Within HSEsol, Ag1 As7 Rb2 (R3) is found to have a computed VBM–CBM gap of 1.74 eV.
F5 Rb1 Si1 (R32) was studied in HSE06, where its computed VBM–CBM gap equals 8.83 eV.
Within r2SCAN, Ta5 Zn18 (I4mm) is found to have a computed VBM–CBM gap of 0.00 eV.
Within PBE, B4 Nb1 Sn2 Ti3 (P-6m2) is found to have a computed VBM–CBM gap of 0.00 eV.
Sr2CdF6 (P-62m) was studied in HSE06, where its computed VBM–CBM gap equals 7.25 eV.
Within r2SCAN, As4 Cu2 K1 (Fddd) is found to have a computed VBM–CBM gap of 0.00 eV.
Within HSE06, B3 O3 P1 (Amm2) is found to have a computed VBM–CBM gap of 2.63 eV.
Cl5 Cu1 Li4 (C2/m) was studied in HSE06, where its computed VBM–CBM gap equals 5.14 eV.
Within HSE06, Mn1 Se1 (P-3m1) is found to have a computed VBM–CBM gap of 2.74 eV. Experiment gives Mn1 Se1 (NaCl type, Fm-3m) a band gap of 2.5 eV.
Within r²SCAN+rVV10, Be1 I1 Pd2 (P4/nmm) is found to have a computed VBM–CBM gap of 0.00 eV.
Within HSE06, Ba1 Po4 Sn1 Tl4 (R-3m) is found to have a computed VBM–CBM gap of 0.81 eV.
Within r2SCAN, Lu1 Pt1 Th1 (Fmmm) is found to have a computed VBM–CBM gap of 0.00 eV.
Within G0W0 with spin-orbit coupling, Lu1 Mg2 N4 Ta1 (C2/c) is found to have a computed VBM–CBM gap of 2.35 eV.
Within r2SCAN, Bi2 O9 Pm4 (C2/m) (remark: 4f levels left out) is found to have a computed VBM–CBM gap of 2.84 eV.
Within r2SCAN, Ge1 La1 Tc1 (P4/nmm) is found to have a computed VBM–CBM gap of 0.00 eV.
X1-Pr<sub>2</sub>SiO<sub>5</sub> was studied in HSE06 (remark: 4f levels left out), where its computed VBM–CBM gap equals 6.28 eV.
Within HSE06, 2H-LiNbSe2 (P63/mmc) is found to have a computed VBM–CBM gap of 1.01 eV.
Ag1 Au1 F6 (P4<sub>2</sub>/mcm) was studied in HSE06, where its computed VBM–CBM gap equals 1.54 eV.
Within r2SCAN, Be4 Gd7 La1 O16 (P1) is found to have a computed VBM–CBM gap of 4.35 eV.
Ba1 Br6 Th1 (C2/m) was studied in HSE06, where its computed VBM–CBM gap equals 4.26 eV.
Ir1 Mg1 Pt1 Ta1 (Cm) was studied in r2SCAN, where its computed VBM–CBM gap equals 0.00 eV.
Ag2 Ba1 S4 Sn1 (I222) was studied in HSE06, where its computed VBM–CBM gap equals 1.32 eV. Experimentally, it has a band gap of 1.88 eV (orthorhombic, single crystal).
Within r²SCAN+rVV10, Na2 Pb1 Pt1 (P6<sub>3</sub>/mmc) is found to have a computed VBM–CBM gap of 0.00 eV.
K3I5 (P4/mmm) was studied in r²SCAN+rVV10, where its computed VBM–CBM gap equals 2.16 eV.
Within HSE06, GaSnPN4 (I-4) is found to have a computed VBM–CBM gap of 3.20 eV.
Within HSE06, ScUO4 (Ibam) is found to have a computed VBM–CBM gap of 3.02 eV.
Within HSE06, Li2 Mo1 O4 (C2/c) is found to have a computed VBM–CBM gap of 4.58 eV.
K1 O3 Pd1 Sm1 (C2/m) was studied in HSE06 (remark: 4f levels left out), where its computed VBM–CBM gap equals 2.46 eV.
Within HSEsol, Nb1 S4 (P-1) is found to have a computed VBM–CBM gap of 1.37 eV.
ordered Hg<sub>0.2</sub>Cd<sub>0.8</sub>Se (P3m1) was studied in HSE06, where its computed VBM–CBM gap equals 0.95 eV.
Ca6 Mo1 O12 W1 (R-3) was studied in DD-r²SCANH with spin-orbit coupling, where its computed VBM–CBM gap equals 5.26 eV.
FeRh2Se4 (C2/m) was studied in r2SCAN, where its computed VBM–CBM gap equals 0.07 eV.